Simulation summary

## SiO2(101) (α-cristobalite, 4.9 single silanols/nm²), reaction Ga-O-H* + GaMe3 → Ga-O-GaMe2* + CH4 (next cycle's ligand exchange; following O-H* + GaMe3 → O-GaMe2* + CH4 and then O-GaMe2* + H2O → O-GaMe(OH)* + CH4 and then O-GaMe(OH)* + H2O → O-Ga(OH)2* + CH4; the grafted Ga is bonded to one O and one OH of the surface), A_cell = 1.63 nm²
transition-state theory on r²SCAN+rVV10 results
remark: this method missed its lab check on barriers; a higher saddle may lie on the way; a lower path may exist; the starting surface has a lower form
log10 of the rate of crossing the barrier in s⁻¹ (from the gas at 1 Torr, per free site, 100 °C): 0.7
log10 of the rate of crossing the barrier in s⁻¹ (from the gas at 1 Torr, per free site, 200 °C): 0.8
log10 of the rate of crossing the barrier in s⁻¹ (from the gas at 1 Torr, per free site, 300 °C): 0.8
log10 of the rate of crossing the barrier in s⁻¹ (from the gas at 1 Torr, per free site, 400 °C): 0.9
log10 of the rate constant of crossing the barrier in s⁻¹ (from the adsorbed state, 100 °C): 1.0
log10 of the rate constant of crossing the barrier in s⁻¹ (from the adsorbed state, 200 °C): 3.7

## hydrogen-terminated germanium (110) with one Ge-H bond per top-layer atom, etch step (*Ge)(*GeH)2GeF + HF(g) → (*GeH)2GeF2 + *GeH (HF breaking the Ge-Ge back bond), A_cell = 1.36 nm²
transition-state theory on HSE06-D3(BJ)//r²SCAN+rVV10 results
remark: r2SCAN+rVV10 missed its lab check on barriers
log10 of the rate of crossing the barrier in s⁻¹ (from the gas at 1 Torr, per free site, 25 °C): -21.7
log10 of the rate of crossing the barrier in s⁻¹ (from the gas at 1 Torr, per free site, 250 °C): -11.0
log10 of the rate of crossing the barrier in s⁻¹ (from the gas at 1 Torr, per free site, 600 °C): -5.2
log10 of the rate constant of crossing the barrier in s⁻¹ (from the adsorbed state, 25 °C): -18.1
log10 of the rate constant of crossing the barrier in s⁻¹ (from the adsorbed state, 250 °C): -4.9
log10 of the rate constant of crossing the barrier in s⁻¹ (from the adsorbed state, 600 °C): 2.1